crystal  symmetry  case  experiment  theory  result
SnZr₂Hf₃Sb₃  Cmcm, No. 63  -  -  DFT-r2SCAN  net magnetic moment 0.00 μB/atom
VB₂  P6₃/mmc, No. 194  -  VB2 (P6/mmm): Young's modulus = 510 GPa  DFT-PBE  shear modulus 232 GPa; Young's modulus 539 GPa
CaAlBO4  P1  -  -  DFT-r2SCAN  formation energy -3.10 eV/atom
HgCdTe2  P-4m2  -  -  DFT-r2SCAN  electronic permittivity by r2SCAN 10.76
TaRu  P4/mmm  -  -  DFT-r2SCAN  formation energy -0.35 eV/atom
ReCrMoB₆  P3m1, No. 156  spin-unpolarized  -  DFT-r2SCAN  shear modulus 257 GPa; Young's modulus 608 GPa
alpha-PtO₂  P-3m1, No. 164  compare: structure  PtO2 (phase not stated): formation enthalpy = -133.3 kJ/mol  DFT-PBE  volume in PBE 14.72 Å³ per atom; formation energy in PBE -0.478 eV per atom
ordered RbI₀.₈Br₀.₂  I4/m, No. 87  -  -  r2SCAN+rVV10  volume 47.0 Å³/atom
LaNi2Zn  Pnma  -  -  DFT-PBE  density 7.53 g/cm³; energy above competing phases 48 meV/atom; cohesive energy 4.03 eV/atom; states at Fermi level 0.58 per eV per atom
Ti₂LaRbO₆  Amm2, No. 38  -  -  DFT-r2SCAN  theoretical least direct gap 2.89 eV
VAgRb₂Se₄  I-42m, No. 121  -  -  r2SCAN+rVV10  formation energy -0.94 eV/atom
CrMnNaTe₂  P-4m2, No. 115  -  -  DFT-r2SCAN  formation energy -0.61 eV/atom